First-principles data

Ge(110):H (1 H per top Ge), etch step (*Ge)(*GeH)2Ge(OCH3) + HCl(g) → (*Ge)(*GeH)GeCl(OCH3) + *GeH2 (HCl breaking the Ge-Ge chain bond), 1.36 nm² cell by r2SCAN+rVV10 -> zero-point correction to the activation barrier (from the adsorbed state) -0.08 eV, zero-point correction to the transition-state energy (relative to the separated reactants) -0.03 eV, zero-point correction to the adsorption energy before reaction 0.05 eV, zero-point correction to the reaction energy (from the separated reactants to the product) 0.05 eV
hydroxylated α-Al₂O₃(0001) surface bearing 15.3 bridging OH per nm², reaction O-H* + B(NMe2)3 → O-B(NMe2)2* + HNMe2 (first ligand exchange), 1.37 nm² cell by r2SCAN+rVV10 -> zero-point correction to the activation barrier (from the adsorbed state) 0.00 eV, zero-point correction to the transition-state energy (relative to the separated reactants) 0.02 eV, zero-point correction to the adsorption energy before reaction 0.02 eV, zero-point correction to the reaction energy (from the separated reactants to the separated products) -0.06 eV
clean α-quartz SiO₂(0001) with siloxane-bridge termination, etch step (*O)3SiF + HF(g) → (*O)2SiF2 + *OH (HF breaking the Si-O back bond; once the site has reacted with 1 HF), 1.44 nm² cell by r2SCAN+rVV10 -> zero-point correction to the activation barrier (from the adsorbed state) -0.06 eV, zero-point correction to the transition-state energy (relative to the separated reactants) 0.00 eV, zero-point correction to the adsorption energy before reaction 0.07 eV, zero-point correction to the reaction energy (from the separated reactants to the product) 0.08 eV
diamond(111), with one H on each top C atom, reaction C-H* + ZnEt2 → C-ZnEt* + C2H6 (ligand exchange on a hydrogen-ended surface), 0.88 nm² cell by r2SCAN+rVV10 -> zero-point correction to the activation barrier (from the adsorbed state) -0.14 eV, zero-point correction to the transition-state energy (relative to the separated reactants) -0.12 eV, zero-point correction to the adsorption energy before reaction 0.02 eV, zero-point correction to the reaction energy (from the separated reactants to the separated products) -0.02 eV
β-Si3N4(0001) with 6.0 NH2 and 6.0 NH per nm², reaction N-H* + SiH3(NEt2) → N-SiH3* + HNEt2 (first ligand exchange), 1.50 nm² cell by r2SCAN+rVV10 -> zero-point correction to the activation barrier (from the adsorbed state) -0.09 eV, zero-point correction to the transition-state energy (relative to the separated reactants) -0.08 eV, zero-point correction to the adsorption energy before reaction 0.01 eV, zero-point correction to the reaction energy (from the separated reactants to the separated products) 0.01 eV
Si(111):Br (1 Br per top Si), etch step (*Si)3SiBr + HCl(g) → (*Si)2SiBrCl + *SiH (HCl breaking the Si-Si back bond), 1.15 nm² cell by r2SCAN+rVV10 -> zero-point correction to the activation barrier (from the adsorbed state) -0.04 eV, zero-point correction to the transition-state energy (relative to the separated reactants) -0.02 eV, zero-point correction to the adsorption energy before reaction 0.02 eV, zero-point correction to the reaction energy (from the separated reactants to the product) 0.07 eV
hydroxylated m-HfO₂(001) with 7.6 bridging OH per nm², reaction O-H* + SiH2(NEt2)2 → O-SiH2(NEt2)* + HNEt2 (first ligand exchange), 1.06 nm² cell by r2SCAN+rVV10 (remark: crowded by its periodic images) -> zero-point correction to the activation barrier (from the start of the path) 0.00 eV, zero-point correction to the transition-state energy (relative to the separated reactants) 0.03 eV
pristine InP(110) surface, etch step (*Br)(*P)InBr2 → the surface without it + InBr3(g) (InBr3 leaving; once the site has reacted with 3 Br2), 1.47 nm² cell by r2SCAN+rVV10 (remark: it's only for a move to another site; the saddle may be that of another motion) -> zero-point correction to the activation barrier -0.01 eV